First-principles data

[DFT (PBEsol)] Zr4CAs4(100) slab (I4/mmm), film thickness 9.3 Å: ionisation energy = 4.5 eV
[SevenNet-0 (machine-learned potential)] Co (Fm-3m), (110) surface, 12.2 Å film: surface formation energy = 2.3 J/m^2; vs experiment: Co (Fm-3m): mean surface energy = 1.95 J/m² (solid at melting point)